Formula & Symmetry & Case & experiment & Theory & Remark & Result \\
\hline
InAg$_{8}$ & I4/mmm & (100) face, 17.3 Å thick & - & vdW-DF2 & - & workfunction 4.25 eV \\
ordered Ga$_{0.75}$Al$_{0.25}$As & P2$_{1}$ & - & Ga0.75Al0.25As (alloy, F-43m): band gap 1.81 eV (film, 300 K, direct, reflectivity) & HSEsol & - & theoretical width of the largest electronic gap close to E$_{F}$ 0.241 eV; theoretical electronic gap between occupied and empty levels 0.241 eV \\
SbN$_{2}$F$_{5}$ & Immm & C$_{N}$ defect, 1-in-8 replacement & - & rVV10 & - & net μ$_{spin}$ per cell 1 μ_B \\
layered perovskite MoSr$_{2}$O$_{4}$ & I4/mmm & - & - & rSCAN & - & N(E) within ~0.4 eV of E$_{F}$ 0.355 states/eV per atom \\
As$_{2}$Se$_{5}$ & Fdd2 & - & - & DFT (PBEsol) & - & theoretical width of the largest electronic gap close to E$_{F}$ 1.782 eV; theoretical electronic gap between occupied and empty levels 1.782 eV \\
CuWTi & P4/nmm & - & - & EAM (force field) & - & lowest optical phonon frequency at Γ (imaginary shown as negative) 99.79 1/cm \\
In$_{5}$Se$_{6}$ & C2/m & Cd$_{In}$ defect (site 2 of 3), 1-in-15 replacement & - & DFT (r2SCAN) & - & N(E) within ~0.4 eV of E$_{F}$ 0.224 states/eV per atom \\
CdAl4Sb4S & R3m & - & - & DFT (PBEsol) & doubtful: it relaxed to a cell whose proportions differ from the given one's by over 8% & electron effective mass 0.12 m_e \\
Co$_{2}$YLa & Amm2 & (010) face, 6.0 Å thick & - & optB86b-vdW & - & workfunction 3.31 eV \\
Pt$_{6}$Mg$_{2}$B & Fm$\bar{3}$m & - & - & optB86b-vdW & - & N(E) within ~0.4 eV of E$_{F}$ 0.491 states/eV per atom \\
orthorhombic InAgSe$_{2}$ & - & - & InAgSe2 (I-42d): formation enthalpy -241.8 kJ/mol & hybrid DFT (HSE06) & - & formation energy per atom -0.56 eV atom⁻¹ \\
Ta$_{3}$S$_{5}$ & P1 & As$_{S}$ defect (site 7 of 10), 1-in-20 replacement & - & hybrid DFT (HSE06) & - & theoretical electronic gap between occupied and empty levels 0.000 eV \\